## MnBi(10-10) [P6_3/mmc]/KI(110) [Fm-3m] stack
r²SCAN+rVV10 results
remark: this method failed a lab check: work of separation
W_sep: 0.242 J m⁻²

## Ag(100) [Fm-3m]/In2Si2O7(110) [C2/m] stack
r²SCAN+rVV10 with HSE06 band edges results
remark: this method failed a lab check: a barrier's change between two metals on one substrate
barrier height ΦBn: 1.09 eV
barrier height ΦBp: 3.69 eV